ordered Sn2HgS1.5Te1.5 [Pm], at 2 GPa by HSE06 => first-shell Hg bond distance (max.) 2.491 Å, volumetric strain -4.502 %